Simulation summary

SnGeTa2O6 (#5); mBEEF (remark: doubtful: the cell and its end members may not have kept one structure); energy of mixing from SnTaO3 and GeTaO3 in the C2 structure: -8.888 meV/atom